Simulation summary

r2SCAN meta-GGA predicts that the Ag_Ni defect (site 2 of 2) in MgNi2AsO6 [R3] (1 of 8 replaced) has an electronic density of states near the Fermi level (within about 0.4 eV) of 0.181 states/eV per atom, a spin polarisation in the vicinity of the Fermi level of 76.25 %, a net spin magnetization integrated over the cell of 9 μB and a largest local spin magnetic moment μ_spin of 1.529 μB.

r2SCAN meta-GGA gives LaPdGa [P31m] an electronic density of states near the Fermi level (within about 0.4 eV) of 0.586 states/eV per atom.